Simulation summary

At the r²SCAN-L level, NbW₂Mo (No. 225) shows a density of states within about 0.2 eV of the Fermi energy of 0.447 states/eV per atom and a Fermi velocity averaged over the Fermi surface of 7.706 10⁵ m/s.

At the r²SCANh level, Cs₂PdF₆ (No. 164) (external pressure of 5 GPa) shows a calculated minimum direct band gap of 3.883 eV.

At the DFT-PBEsol level, CrFe2Pd2 (I4/mmm) (at 1.5 GPa) (remark: doubtful) shows a frequency of the lowest Γ-point optical mode (negative values denote imaginary frequencies) of 102.4 1/cm.

According to DFT-r2SCAN, HfW₂SiC₄ (No. 156) has a mass density of 9.933 g/cm3, an average distance from each atom to its closest neighbor of 1.999 Å, a length of lattice vector a of 3.355 Å, a lattice parameter c of 10.67 Å and a mean distance d_avg of the 4 nearest atoms from the W site of 2.026 Å.